With r2SCAN meta-GGA, we obtain for orthorhombic Cu1 Hf2 Zn3 (space group Pmm2) an avg. Bader charge (Hf) of 1.41 e, an avg. Bader charge (Cu) of -0.85 e and an avg. Bader charge (Zn) of -0.66 e. With r2SCAN meta-GGA, we obtain for Rb4AgCu3F12 (space group I4/mmm) a shortest Cu–F bond length of 1.86 angstrom, a shortest Ag–F bond length of 2.18 angstrom and a shortest Rb–F bond length of 2.94 angstrom.